DFT results

At the r²SCAN level, Ti3V3Pd2 (R32) shows a max. atomic-sphere spin moment ms of 1.35 μB.
At the r²SCAN level, La5Rh2O12 (C2/m) shows a max. atomic-sphere spin moment ms of 0.68 μB.
At the r²SCAN level, Y3FeIn3Ge2 (P-62m) shows a max. atomic-sphere spin moment ms of 2.42 μB.
According to r²SCAN, La2CrAl3 (R-3m) has a max. atomic-sphere spin moment ms of 3.70 μB.
According to r²SCAN, Li2ReO3 (R-3c) has a max. atomic-sphere spin moment ms of 1.27 μB, an average spin splitting within 1 eV below the valence band maximum of 0.039 eV, an average spin splitting in the lowest 1 eV of unoccupied states of 0.047 eV and a total energy of the lowest non-AM ordering minus that of the lowest AM ordering of 83 meV per magnetic atom.
At the r2SCAN+rVV10 level, BiUS4 (P2/m) shows a max. atomic-sphere spin moment ms of 1.20 μB.
According to r2SCAN+rVV10, YbBiCl6 (C2) has a max. atomic-sphere spin moment ms of 0.86 μB.
According to r2SCAN+rVV10, MnAs4S7 (C2/m) has a max. atomic-sphere spin moment ms of 4.23 μB.
According to r2SCAN+U, K4Cu3F10 (I4/mmm) has a max. atomic-sphere spin moment ms of 0.81 μB.
According to r²SCAN, Fe2WAl (P4/mmm) has a max. atomic-sphere spin moment ms of 2.48 μB and a total energy of the lowest non-AM ordering minus that of the lowest AM ordering of -122 meV per magnetic atom.
According to r2SCAN+rVV10, AcPuN2I (P21/m) has a max. atomic-sphere spin moment ms of 3.54 μB.
At the r²SCAN level, KAgIrF6 (P312) shows a max. atomic-sphere spin moment ms of 0.51 μB.